## Ag2HgSiSeTe3 (P1)
M06-2X results
theoretical electronic band gap: 3.14 eV

## CdMg3O4 (R-3m)
MS-PBEl results
theoretical electronic band gap: 2.69 eV

## orthorhombic TiTa2NiAl8 (Fmmm), Fmmm-ordered, unlike-pair fraction 100%
PBEsol+DMFT results
theoretical electronic band gap: 0.00 eV

## tetragonal ZnHgSi2P4 (I-4)
HISS results
theoretical electronic band gap: 2.49 eV

## trigonal ScGe2BiTe5 (P3m1), (0001) biaxial strain, ε∥ = -3%, ε⊥ = 0
B1WC results
theoretical electronic band gap: 0.87 eV

## trigonal HfZrFe4 (P-3m1)
OFR2 results
theoretical electronic band gap: 0.00 eV

## orthorhombic ZrCoGe (Pnma), [010] axis strained by +2%, remaining dimensions unchanged
HISS results
theoretical electronic band gap: 0.00 eV

## O1-NiO2 (P-3m1), -1.6% uniaxial strain along [1-100]
optB88-vdW results
remark: doubtful: it relaxed to a cell whose proportions differ from the given one's by over 8%
theoretical electronic band gap: 0.82 eV

## orthorhombic gallium oxide (Ga2O3) (Pnma), +1.5% uniaxial strain parallel to [100]
TPSSh results
theoretical electronic band gap: 2.58 eV
experimental value: unstrained Ga2O3 (β, C2/m): band gap = 4.8 eV (298 K)

## tetragonal Nb5Ni2 (I4/mmm), at 16 gigapascals
HSE06 results
theoretical electronic band gap: 0.00 eV

## monoclinic CBr3F3Ge (C2/m), cell parameters taken from CCl3F3Ge
LDA results
theoretical electronic band gap: 2.61 eV

## 2H-tantalum disulfide, ε_biax = -0.5% in the (0001) plane
rVV10 results
theoretical electronic band gap: 0.00 eV

## monoclinic PbLaAgSe3 (P2_1/m), cell parameters taken from BaLaAgSe3
HSE06 results
theoretical electronic band gap: 1.76 eV

## rhombohedral B5PAs4 (R3m)
HSE06 results
theoretical electronic band gap: 1.80 eV

## B2Sb3N4P (I-4m2)
LAK results
theoretical electronic band gap: 0.00 eV

## tetragonal LaCoIn6 (P4/mmm)
HSE06 results
theoretical electronic band gap: 0.00 eV